In3AlP3As [P3m1], +1.5% uniaxial strain along [0001], other dimensions held
functional: DFT-LDA
remark: doubtful: the gap is so narrow that the bands may be inverted
hole eff. mass (directional harmonic avg.): 0.086 m0

cubic ZnMgFeH6 [No. 216]
functional: DFT (PBEsol)
remark: doubtful
hole eff. mass (directional harmonic avg.): 8.066 m0

trigonal ordered Mg0.5Zn0.5S0.5Se0.5 [No. 156], (0001)-plane biaxial strain: -1.2%
functional: DFT (PBE)
hole eff. mass (directional harmonic avg.): 0.362 m0
strain energy: 1.831 meV atom⁻¹
direction-averaged in-plane stress σip (positive for tension): -1.154 GPa

monoclinic LaPb2TaO6 [No. 12]
functional: mBJ
hole eff. mass (directional harmonic avg.): 1.024 m0

orthorhombic BaPbZr2O6 [No. 38]
functional: PBEsol+U
remark: doubtful
hole eff. mass (directional harmonic avg.): 1.624 m0

HfSiO4 [R-3m]
functional: TPSS
hole eff. mass (directional harmonic avg.): 0.934 m0

rhombohedral Zn2TiGeO6 [No. 146], at the lattice parameters of Zn2SnGeO6
functional: DFT (PBE)
remark: doubtful
hole eff. mass (directional harmonic avg.): 2.107 m0

In2GaAl3N6 [P3m1]
functional: PW91
hole eff. mass (directional harmonic avg.): 0.798 m0

tetragonal ordered Sr0.5Ba0.5HfO3 [No. 123]
functional: r2SCAN meta-GGA
remark: doubtful
hole eff. mass (directional harmonic avg.): 1.300 m0

sarcopside-type Ni3P2O8 [P21/c], at 9 GPa
functional: DFT (PBEsol)
remark: doubtful
hole eff. mass (directional harmonic avg.): 1.851 m0

orthorhombic ordered AlP0.25As0.75 [No. 25], (001)-plane biaxial strain: +2%
functional: DFT (PBEsol)
hole eff. mass (directional harmonic avg.): 0.251 m0
strain energy: 5.871 meV atom⁻¹
direction-averaged in-plane stress σip (positive for tension): 2.096 GPa

B2NAs [P-6m2], on the lattice of B2NP
functional: mBJ
hole eff. mass (directional harmonic avg.): 0.072 m0